At the DFT-PBEsol level, Ag6PNbS8 in P-4m2 (remark: doubtful) shows a me* of 1.30 m_e.
According to DFT-r2SCAN, TiMgN2 in P3m1 (remark: doubtful) has a me* of 1.39 m_e.
At the r2SCAN+D3(BJ) level, phosphorus trifluoride in P6_3 (pressure: 4 GPa) shows a me* of 1.60 m_e.
At the TASK level, TeSe3O in P1 (-1.5% isotropic strain within the (001) plane) shows a me* of 0.64 m_e.
At the DFT-r2SCAN level, In4CdP4S in R3m shows a me* of 0.08 m_e.
At the rSCAN level, GaCdAsSe in R3m shows a me* of 0.04 m_e.
According to rev-vdW-DF2, PbH4 in I-43m has a me* of 3.15 m_e.
At the PBEsol+D3(BJ) level, CaS2C2O6Br6 in R-3 shows a me* of 1.12 m_e.
At the TASK level, CuLaF4 in P4/mmm shows a me* of 0.65 m_e.
At the DFT-PBEsol level, Ga6InN7 in R3m shows a me* of 0.13 m_e.
At the DFT-PBEsol level, Sr4TaNbO9 in P3c1 shows a me* of 2.60 m_e.
At the DFT-PBEsol level, Cd4Te2SSe in Cm shows a me* of 0.06 m_e.
According to DFT-PBEsol, AlGa6PSb6 in Imm2 (-2% isotropic strain within the (001) plane) (remark: doubtful: the gap is so narrow that the bands may be inverted) has a me* of 0.03 m_e.
According to rVV10, C2H6N10O2 in P-1 (remark: doubtful: two programs disagree under rVV10) has a me* of 4.29 m_e.
According to DFT (LDA), Sr2Li2STeF2 in P4mm has a me* of 0.43 m_e.
According to MS1, ScKTe2 in R-3m has a me* of 0.67 m_e.
According to rVV10, C6H14S5 in C2 (pressure: 3 GPa) has a me* of 1.05 m_e.
According to PBEsol+D3, indium sulfide in Cc (uniaxial [010] strain of -4.5%) has a me* of 0.22 m_e.
According to DFT-HSE06, KAgO2 in Pmmm (-3% biaxial strain in the (001) plane) has a me* of 0.71 m_e.
At the DFT-r2SCAN level, Cd5ZnSSe5 in P3m1 (-2% biaxial strain in the (0001) plane) shows a me* of 0.11 m_e.
At the DFT-PBEsol level, Ag2ClI in P3m1 shows a me* of 0.20 m_e.
According to DFT-PBEsol, ZnCd6S2Se5 in R3m ((0001)-plane biaxial strain: -3.6%, cell clamped out of plane) has a me* of 0.08 m_e.
According to DFT-PBEsol, MgLa2BaS5 in I4/mcm has a me* of 0.46 m_e.
At the MVS level, TiPt2S4Te2 in C2/m (remark: doubtful: the gap is so narrow that the bands may be inverted) shows a me* of 3.32 m_e.
At the DFT-PBEsol level, MgHgTe2 in Pmn21 shows a me* of 0.07 m_e.
At the HSE06+D3(BJ) level, C8H5ClN4 in P-1 (pressure: 1.5 GPa) shows a me* of 1.70 m_e.
According to HSEsol, Pb4CdSe5 in I4/mmm has a me* of 0.21 m_e.
At the DFT-r2SCAN level, GaAlN2 in C2/m shows a me* of 0.33 m_e.
At the DFT-PBEsol level, HgCdS2 in Pna2_1 (-0.75% isotropic strain within the (001) plane) (remark: doubtful: the gap is so narrow that the bands may be inverted) shows a me* of 0.04 m_e.
According to vdW-DF3-opt2, WO3 in P4/nmm (+6.75% shear strain between [100] and [001]) (remark: doubtful) has a me* of 0.25 m_e. Experimentally, unstrained WO3 (P21/c) has an electron mass of 0.9 m_e (298 K, approximate value).
At the r2SCAN+D3(BJ) level, LiF5 in I4_1/amd shows a me* of 0.54 m_e.
According to DFT-PBEsol, ZnK2GeSe4 in P4/nbm has a me* of 0.57 m_e.